Ca4VCr2O10 (No. 8) / PBE+U / formation enthalpy: -2.79 eV per atom
As4SSe3I4 (No. 6) / PBE+D3(BJ) / formation enthalpy: -0.33 eV per atom
Pb3Sn3STe5 (No. 47) / SevenNet-0 (machine-learned potential) / formation enthalpy: -0.37 eV per atom
Ga3Al3As3Bi2Sb (No. 8) / PBE / formation enthalpy: -0.18 eV per atom
ordered MgS0.8Se0.2 (No. 44) / r²SCAN / formation enthalpy: -1.61 eV per atom
bixbyite lanthanum sesquioxide / LDA (remark: doubtful: it includes the strain energy of another functional's geometry) / formation enthalpy: -3.75 eV per atom [measured: La2O3 (A-type, P-3m1): formation enthalpy = -1793.7 kJ/mol (298 K)]
TaCrN2 (P3m1) / r²SCAN (remark: doubtful: it includes the strain energy of another functional's geometry) / formation enthalpy: -0.72 eV per atom
hexagonal chromium disilicide / PET-OMat-S (machine-learned potential) / formation enthalpy: -0.34 eV per atom [measured: formation enthalpy = -100.5 kJ/mol (hexagonal, 298 K)]
Er3Ni6Al2 (No. 229) / PBE / formation enthalpy: -0.59 eV per atom
Ca3ZnO4 (Pm-3m) / SevenNet-0 (machine-learned potential) / formation enthalpy: -2.53 eV per atom
Ga2Al3N2As3 (No. 160) / PET-MAD-S 1.6 (machine-learned potential) / formation enthalpy: -0.41 eV per atom
ordered InSb0.25P0.75 (No. 215) / r2SCAN+D3(BJ)-ATM / formation enthalpy: -0.28 eV per atom
LiAgO (No. 139), initial symmetry I4/mmm / PBE / formation enthalpy: -1.03 eV per atom
TiIrNi2Si4 (No. 6) / PBEsol / formation enthalpy: -0.54 eV per atom
Pb3S2Se (No. 71) / MACE-MPA-0 (machine-learned potential) / formation enthalpy: -0.55 eV per atom
Ga4AlNAs4 (I-4m2) / PBE+D3(BJ) (remark: doubtful: it includes the strain energy of another functional's geometry) / formation enthalpy: -0.21 eV per atom
Cu2SeSO8 (No. 38) / PBEsol / formation enthalpy: -0.82 eV per atom
NiAs-type CrTe (P63/mmc) / LDA (remark: doubtful: it includes the strain energy of another functional's geometry) / formation enthalpy: 0.29 eV per atom
Cd3Pb5O8 (No. 44) / PBE+D3(BJ) / formation enthalpy: -0.98 eV per atom
V2SnPbH2 (No. 25) / LDA (remark: doubtful: it includes the strain energy of another functional's geometry) / formation enthalpy: 0.01 eV per atom
Pt3LiPd (No. 10) / SCAN (remark: doubtful: it includes the strain energy of another functional's geometry) / formation enthalpy: -0.39 eV per atom
tetragonal TlInSe2 (I4/mcm) / LDA / formation enthalpy: -0.47 eV per atom
CdIn2SnSb4 (No. 8) / PBE (remark: doubtful: it includes the strain energy of another functional's geometry) / formation enthalpy: -0.05 eV per atom
BiRuAl2O6 (No. 146) / PBE / formation enthalpy: -1.84 eV per atom
MoZr2VN4 (P4mm) / MACE-MPA-0 (machine-learned potential) / formation enthalpy: -1.16 eV per atom
Cr3SiP (No. 113) / PBEsol / formation enthalpy: 0.05 eV per atom
YScB2S6 (No. 148) / r²SCAN / formation enthalpy: -1.34 eV per atom
ZrTiCrN3 (No. 156) / MACE-MPA-0 (machine-learned potential) (remark: not the ground state) / formation enthalpy: -1.29 eV per atom
MnCoAs4 (No. 10) / PBEsol / formation enthalpy: -0.33 eV per atom
AuGa (No. 156) / PBE / formation enthalpy: -0.07 eV per atom
SnGe3O8 (Cmmm) / PBEsol / formation enthalpy: -1.73 eV per atom
CdMgV2O7 (C2) / PBEsol / formation enthalpy: -2.38 eV per atom